Calculated properties

Formula; Space group; Case; Method; Remark; Work function [eV]
(112̄0)-oriented WTaC surface; P3m1; film thickness 4.6 Å; PBE; -; 3.80
(112̄0)-oriented MoNbCN surface; P3m1; film thickness 7.3 Å; r²SCAN; -; 3.67
ReMoS₄; Cm; isolated sheet, 1L; PBE; -; 4.33
SnZrSe₄; -; isolated sheet; PBE; doubtful; 5.96
Nb2C; -; (10-10) film, about 11 Å thick, with W for the outermost Nb; PBE; -; 4.06
(0001)-oriented Ag₃Zn surface; P6₃/mmc; film thickness 6.9 Å; LDA; -; 4.82
(010)-oriented CrTiO₄ surface; Cmmm; film thickness 6.5 Å; PBE; -; 6.03
HfZrS2Te2; -; sheet; PBEsol; -; 5.09
(110)-oriented B2 AlCo surface; -; film thickness 8.1 Å; r²SCAN; -; 4.92
SrCu2N2; P2/m; (110) surface, 5.0 Å film; PBE; -; 2.60
(112̄0)-oriented Zn₃CuAg surface; P3m1; film thickness 8.5 Å; PBE; -; 4.24
alpha-NiS; P63/mmc; (10-10) surface, 5.9 Å film; LDA; -; 5.60